clean (110) facet of Mo, reaction Hf(NO3)4 → HfN4O12* (scission of its N-O bond), in-plane cell area 1.12 nm²
functional: RPBE//r2SCAN+rVV10
remark: not checked against measurements; other bonds change too
energy of the adsorbed products relative to the separated reactants: -6.42 eV

CH$_{3}$NCH* + O* -> CH$_{3}$NC* + OH* on Ru (0001)
functional: optB88-vdW//rev-vdW-DF2
remark: not checked against measurements
reaction energy E$_{rxn}$, non-interacting separate adsorbates: 0.80 eV